Computed values

With r2SCAN molecular dynamics, we obtain for the recoil ejection of O from the surface of aminated m-HfO2(001) bearing 3.8 μ-NH2 and 3.8 μ-OH per nm² (12.42 eV primary knock-on atom O, 2.63 Å deeper than the outermost atom, 3 O–Hf bonds to the slab, directed along the normal toward vacuum, 1.06 nm² cell, 0 K, one simulation) a maximum restoring force on the O atom of 4.70 eV/Å, an outward normal displacement of O at peak force of 1.61 Å, an angle between the flight direction and the surface normal as the O comes clear of 15 degrees, an in-plane E_k of the O recoil as it escapes the surface of 0.10 eV, a slab kinetic energy as the O atom clears the surface of 0.82 eV and a largest substrate-atom displacement u_max at the instant the emitted O gets clear of 0.31 Å. Calculations on the recoil ejection of O from the surface of rearranged form of fluorinated β-Ga2O3(010), with terminal F and bridging F (one trajectory, O atom with 3 O-Ga bonds to the surface, 1.75 Å down from the highest atom, given 10.05 eV at 25° from the outward surface normal, random unshadowed azimuth, cell area 1.37 nm², T = 0 K) with r2SCAN molecular dynamics yield a maximum restoring force on the O atom of 5.55 eV/Å, an outward normal displacement of O at peak force of 1.23 Å, an angle between the flight direction and the surface normal as the O comes clear of 12 degrees, an in-plane E_k of the O recoil as it escapes the surface of 0.03 eV, a slab kinetic energy as the O atom clears the surface of 0.80 eV and a largest substrate-atom displacement u_max at the instant the emitted O gets clear of 0.54 Å. Calculations on the recoil ejection of O from the surface of bare p(2×2) buckled-dimer (100) surface of germanium modified by adding 3.1 oxygen atoms per square nanometer (7.963 eV primary knock-on atom O, 0.13 Å deeper than the outermost atom, 2 O–Ge bonds to the slab, directed along the normal toward vacuum, 1.28 nm² cell, 0 K, one simulation) with r2SCAN molecular dynamics yield a maximum restoring force on the O atom of 4.49 eV/Å, an outward normal displacement of O at peak force of 1.43 Å, an angle between the flight direction and the surface normal as the O comes clear of 35 degrees, an in-plane E_k of the O recoil as it escapes the surface of 0.25 eV, a slab kinetic energy as the O atom clears the surface of 0.77 eV and a largest substrate-atom displacement u_max at the instant the emitted O gets clear of 0.46 Å.